Compound	Functional	E<sub>TS</sub> − E<sub>IS</sub>, with the adsorbed reactant as initial state [eV]
the reaction CF3C(O)CC(CF3)O* → CF2C(O)CC(CF3)O* + F* on Rh(100)	RPBE//rev-vdW-DF2	1.14